First-principles data

compound & system & method & remark & nuclear quadrupole interaction constant C_Q(¹¹⁵In) [MHz] \\
\hline
amorphous InGaZnO4 & In atom (bonded to 6 O; 3.94 Å from the defect) at an O vacancy (charge 0; the missing O was bonded to 3 In and 1 Zn; nearest metals In at 1.7 Å, Zn at 1.7 Å, In at 2.3 Å, In at 2.6 Å and Ga at 3.6 Å) & HSE06 on r2SCAN geometries & such values missed their lab check, which had only other elements; a learned potential made the glass; the sign means little, as η is near 1 & 331 \\